Simulation summary

RPBE at r²SCAN's lattice predicts that F on O's site next to interstitial H in monoclinic HfO2 in P21/c (charge 0, at a 3-fold site of O, C1 symmetry, local vibrational mode: the 3rd highest of 3) has a harmonic wavenumber of 970 cm-1.